Calculated properties

HSE06 on r2SCAN geometries gives a Zn atom (bonded to 4 O; 2.60 Å from the defect) at interstitial H (charge +1; as a hydroxyl; nearest metals Zn at 2.5 Å, Zn at 2.6 Å, Zn at 2.6 Å, In at 2.7 Å and In at 3.2 Å) in low-density a-InGaZnO4 model with ρ = 5.24 g·cm⁻³ (remark: such values missed their lab check; a learned potential made the glass; includes a lasting rearrangement of the glass; the sign means little, as η is near 1) a nuclear quadrupole coupling constant C_Q of ⁶⁷Zn of -12.1 MHz.

PBEsol ΔSCF on r2SCAN+rVV10 geometries gives an O atom (in C6H15O3Si; bonded to C and Si; one of 2 alike) of reacted Si(OEt)4 (split into C6H15O3Si (on O) and C2H5O (on Si)) on dried amorphous SiO2 substrate with exposed, strained silicon sites and 1.4 × 10¹⁴ free OH groups per cm² (areal coverage of 0.69 per square nanometer) (remark: not checked against measurements; one small patch, and a learned potential made the glass; the surface is metastable, as it has a lower form; other products may be lower) an O 1s binding energy shift vs. O bound to C and Si in gaseous Si(OEt)4 of 0.07 eV.

transition-state theory on r2SCAN+rVV10 predicts that the reaction [C4H9S]* + TiCl4 → Cl* + [C4H9S]TiCl3 at a full inhibitor layer of butanethiol (bound by BuSH + OH* → C4H9S* + H2O; 2.7 per nm²) on amorphous TiO2 with 4.1 OH per nm² (1.46 nm² cell, gas at 10 Pa) (remark: not checked against measurements; in the adsorbed product the ligand only bridges to the surface; no saddle was found; one patch of a glass that a learned potential made; the products lie above the transition state; with estimated vibrations) has a log10 of net reaction events per site per second at 150 °C, disregarding competing reactions of -2.8, a log10 of net reaction events per site per second at 250 °C, disregarding competing reactions of 1.4 and a log10 of net reaction events per site per second at 350 °C, disregarding competing reactions of 3.8.

r2SCAN gives the (111) surface of AuAl2 (Fm-3m) (fluorite-type structure, 17.3 Å slab, relaxed in the 1×1 cell, cut between atomic planes 1.73 Å apart, with Al outermost on both sides, for the Au atom 0.69 Å below the outermost atom) a vertical shift from the bulk lattice site (positive towards the vacuum) of 0.01 Å, an in-plane displacement from the bulk position of 0.00 Å, a QTAIM atomic charge of -3.35 e and a closest Au-Al contact of 2.548 Å.